We ran scalar-relativistic r2SCAN on an isolated Br⁰–Hg⁰ atom pair (lowest electronic state found, relative to the separate atoms) (remark: not checked against measurements) and found that its interatomic potential at 1.4 Å is 40.31 eV, its interatomic potential at 1.5 Å is 25.99 eV, its interatomic potential at 1.6 Å is 16.50 eV, its interatomic potential at 1.8 Å is 5.998 eV, its interatomic potential at 2 Å is 1.453 eV and its interatomic potential at 2.2 Å is -0.376 eV.